zinc(II) oxide, C substitutional on O (C_O), charge +1, spin 3/2, about C3v symmetry, nucleus: Zn with 4 O at 1.96 to 1.98 Å, 3.8 Å from the atom with the most spin, mean of 3 alike / DFT-HSE06 (remark: this charge is never the stable one) / ⁶⁷Zn electric quadrupole coupling e²qQ/h: -2.70 MHz / asymmetry parameter of the electric-field-gradient (EFG) tensor: 0.05 / Voronoi spin population of the atom: -0.001 electrons / s contribution to the site's PAW-sphere spin magnetisation: -0.001 electrons / N_p↑ − N_p↓ in the atom's PAW sphere: -0.001 electrons
IGZO (P2/m, #10), Ag substitutional on Ga (Ag_Ga), Ga and Zn ordered in rows, charge -1, spin 1/2, about Cs symmetry, nucleus: Zn with 5 O at 2.00 to 2.13 Å, 3.12 Å from the atom with the most spin, mean of 2 alike / PBEsol on HSE06 geometries / ⁶⁷Zn electric quadrupole coupling e²qQ/h: -10.7 MHz / Voronoi spin population of the atom: 0.000 electrons